DFT results

## HfZrO4 [Pc], Sr on Hf's site next to W on Hf's site, polar orthorhombic phase, Hf and Zr in alternate (001) planes, charge +1, spin 1/2, about C1 symmetry, nucleus: W with 7 O at 1.77 to 2.30 Å, part of the defect, 3.77 Å from the atom with the most spin
HSE results
remark: transition-metal guests' couplings missed their lab check; this charge is never the stable one; the PAW potential made test molecules' isotropic parts too large; the isotropic part lacks core polarization; in a test radical the isotropic part was over 25% off the all-electron value
tungsten-183 isotropic HFCC: -0.10 MHz